DFT results

When Be3Zn3TeSe5 in Cm is calculated with r²SCAN+D3(BJ)-ATM+SOC, the E_mix (ref. BeZnTe2 and BeZnSe2, both R3m) is 31.95 meV per atom.